With r²SCAN, we obtain for Cr1 V5 (space group Cmmm, orthorhombic) a shear modulus of elasticity of 35 GPa and an elastic modulus (E) of 97 GPa.

With r²SCAN, we obtain for Na1 Ni2 S2 (space group P-3m1, trigonal) a crystallographic density D<sub>x</sub> of 4.36 g cm⁻³, an E<sub>hull</sub> (compound itself excluded from the hull) of 34 meV/atom, an atomisation energy per atom of 3.92 eV atom⁻¹ and a DOS(E<sub>F</sub>) of 0.65 per eV per atom.

With r²SCAN, we obtain for BiIn24As7O56 (space group C2) a net magnetization of 0.00 μB/atom.

With an optimally tuned hybrid (PBE-based, with a spin-orbit correction), we obtain for Lu2MoO6 (space group C2/c) an offset of the lowest direct gap above the band gap, calculated with the optimally tuned hybrid of 0.00 eV.

With r2SCAN+rVV10, we obtain for a (103)-oriented N2 O1 Ti6 surface (space group Pnnm, orthorhombic) a work function Φ of 3.24 eV.

Calculations on As1 K1 Mg1 (space group P4/nmm, tetragonal) with HSE06 yield a theoretical energy band gap of 1.96 eV.

Calculations on Nb1 O6 Sb1 Ti1 (space group Pna2<sub>1</sub>, orthorhombic) with HSE06 yield a theoretical smallest direct band-gap energy E<sub>g</sub>,dir of 3.29 eV.

With r²SCAN, we obtain for a (100)-oriented Ga1 La5 surface (space group C2/m, monoclinic) a surface energy γ of 0.69 J/m2.

With r2SCAN+rVV10, we obtain for ammonium chloroplatinate (space group Fm-3m, cubic) a crystallographic density D<sub>x</sub> of 3.21 g cm⁻³, an E<sub>hull</sub> (compound itself excluded from the hull) of 6 meV/atom and an atomisation energy per atom of 3.22 eV atom⁻¹. As measured, (NH4)2PtCl6 (Fm-3m) has a density of 3.065 g/cm³ (cubic, 298 K).

With r²SCAN, we obtain for the (131) surface of K3Ca2TaO6 (space group C2/m) a surface energy γ of 0.60 J/m2.

Calculations on Cu7 Li1 Ni4 (space group P4mm, tetragonal) with r²SCAN (remark: the magnetic order is undecided) yield a maximum local magnetic moment of 0.71 Bohr magnetons, a J<sub>s</sub> of 0.22 T, an absolute DOS spin polarization at E<sub>F</sub> of 47 % and an energy gain of the FM state over the most stable alternative spin configuration of 2 meV per magnetic atom.

With r2SCAN+rVV10, we obtain for a (010)-oriented Cl1 O2 Sb1 Sr1 surface (space group Cmcm, orthorhombic) (remark: about 0.6 eV less on a face of like energy) a semi-local DFT electron affinity (EA) of 2.41 eV and a depth of the valence band maximum below the vacuum level in semilocal DFT of 6.02 eV.

With r²SCAN, we obtain for a neutral V vacancy in TaVB3 (space group Cmcm) a change in net magnetic moment per vacancy of 0.00 Bohr magnetons.

With r2SCAN+rVV10, we obtain for Rb4CaCl6 (space group R-3c) a crystallographic density D<sub>x</sub> of 2.82 g cm⁻³, an E<sub>hull</sub> (compound itself excluded from the hull) of -8 meV/atom and an atomisation energy per atom of 3.67 eV atom⁻¹.

Calculations on Al1 Ca4 Cu3 (space group Pmm2, orthorhombic) with r²SCAN yield a shear modulus of elasticity of 17 GPa and an elastic modulus (E) of 43 GPa.

Calculations on an interstitial Al atom in Be1 Ge2 N4 Zn1 (space group I-4, tetragonal) with r²SCAN (remark: with one Be atom pushed out of its site, may include the filling of a band) yield a voltage on addition of one Al atom of -1.49 V.

Calculations on ordered AlSb<sub>0.75</sub>As<sub>0.25</sub> (space group P-43m, cubic) with HSE06 yield a theoretical smallest direct band-gap energy E<sub>g</sub>,dir of 1.57 eV.

Calculations on a (110)-oriented ordered AlSb<sub>0.25</sub>As<sub>0.75</sub> surface (space group P-43m, cubic) with band alignment in G0W0 (on r2SCAN's bands) yield an E<sub>vac</sub> − E<sub>VBM</sub> at the G0W0 level of 6.13 eV and a depth of the G0W0 conduction band minimum below the vacuum level at the most stable surface of 4.43 eV.

Calculations on ordered PbTe<sub>0.5</sub>S<sub>0.5</sub> (space group R-3m, rhombohedral) with r²SCAN yield a bulk modulus B of 49 GPa.

With r2SCAN+rVV10, we obtain for Ga1 La1 Zn1 (space group P6<sub>3</sub>mc, hexagonal) an elongation ratio of the Wulff shape of 1, a flatness of the Wulff construction of 1.24, a mean surface energy of the equilibrium morphology of 1.216 J/m2, a formation energy ΔE<sub>f</sub> for a 5 nm crystallite of -0.397 eV atom⁻¹ and a degree of sphericity of the equilibrium crystal habit of 0.92.

With r²SCAN, we obtain for FeIn31O32 (space group I4mm) an E<sub>form</sub> of -1.53 eV atom⁻¹.

With r²SCAN, we obtain for the (101) surface of V4Ga2N (space group I41/amd) a surface energy γ of 1.89 J/m2.

With HSE06, we obtain for Cu2 Te2 Y7 (space group Imm2, orthorhombic) (remark: the magnetic order is undecided) a net magnetization of 0.00 μB/atom.

With GGA-PBEsol, we obtain for Ni1 Sb3 Zr5 (space group P6<sub>3</sub>/mcm, hexagonal) a net magnetization of 0.00 μB/atom.